compound	symmetry	system	theory	remark	result
monoclinic Ba2ErBiO6	C2/m	point defect Ca_Er	r2SCAN, against HSE06's band edges	4f levels left out	donor ionization energy 2.93 eV; acceptor charge transition level referenced to the VBM 0.73 eV; depth of the defect's deepest level from the nearer band edge 0.73 eV
haydeeite (Cu3Mg(OH)6Cl2)	-	-	r2SCAN+U+rVV10	-	bulk modulus K 51 GPa
B19′ ZrCu martensite	-	-	r2SCAN+rVV10	-	net magnetization 0.00 μB/atom
zircon-type YAsO4	I41/amd	-	an optimally tuned hybrid (PBE-based, with a spin-orbit correction)	-	min. direct gap minus E_g (optimally tuned hybrid DFT) 0.00 eV
CrB-type ZrPd	-	(111)-oriented surface	r²SCAN	-	electron work function 3.92 eV
tetragonal BaCu2O2	I41/amd	-	r²SCAN	-	density 5.98 g/cm3; formation energy with respect to competing phases -4 meV per atom; cohesive energy 4.60 eV/atom
TiTaC2	R-3m	(10-14) surface	r²SCAN	-	hydrogen adsorption energy calculated with the r²SCAN functional 0.13 eV; nitrogen adsorption energy calculated with the r²SCAN functional 0.23 eV; hydrogen adsorption energy minus nitrogen adsorption energy with the r2SCAN meta-GGA functional -0.099 eV
monoclinic NdIO5	C2/c	-	r²SCAN	-	formation energy -1.57 eV/atom
trigonal LiCo5Al6	P-3m1	-	r²SCAN	-	bulk modulus K 168 GPa
tetragonal HfZr2Pt9	P4/mmm	-	r²SCAN	-	net magnetization 0.00 μB/atom
rhombohedral Sn4P2S	R-3m	(0001)-oriented surface	r2SCAN+rVV10	-	electron work function 4.04 eV
triclinic Sr3Al3N5	P-1	-	r2SCAN+rVV10	-	volume per atom 14.5 Å^3/atom
rhombohedral Ga3O3N	R-3m	-	HSE	-	calculated minimum direct energy gap 3.42 eV; calculated E_gap with SO coupling 3.42 eV
rhombohedral ZnIn4P4S	R3m	(11-20)-oriented surface	r2SCAN+rVV10	-	E_vac − E_VBM 5.43 eV
PbBiS2F	P4/nmm	scheme: MBD-FI, parts: layers	HSE06 without dispersion (on r2SCAN+rVV10's structures)	-	E_exf (HSE06, no dispersion) 13.6 meV/Å^2
orthorhombic BaNi2Si2	Cmcm	-	r²SCAN	-	density 5.23 g/cm3; formation energy with respect to competing phases -36 meV per atom; cohesive energy 4.73 eV/atom; total density of states (TDOS) at E_F 0.31 per eV per atom